Simulation summary

PBEsol predicts that Mo substituting for Cu at the Σ5 (210)[001] symmetric tilt grain boundary in fcc Cu (one Mo atom per 0.14 nm² of boundary, pulled along its normal at 0 K with the lateral lattice held, 30-site bicrystal 3.6 Å across at its narrowest with boundaries 12 Å apart, strain counted from the clean bicrystal's length, tension positive) has a tensile stress at 0% strain of -4.2 GPa, a tensile stress at 3% strain of 2.7 GPa, a tensile stress at 6% strain of 8.6 GPa, a tensile stress at 9% strain of 13.3 GPa, a tensile stress at 12% strain of 16.9 GPa and a tensile stress at 15% strain of 19.5 GPa. r2SCAN gives perfect body-centred cubic Mo (0 K tensile loading normal to (332), laterally clamped and unsheared, slip excluded by the minimal cell, tension-positive convention) a tensile stress at 18% strain of 38.6 GPa, a tensile stress at 21% strain of 41.2 GPa, a tensile stress at 24% strain of 43.0 GPa, a tensile stress at 27% strain of 44.4 GPa, a tensile stress at 30% strain of 45.4 GPa and a tensile stress at 33% strain of 45.8 GPa.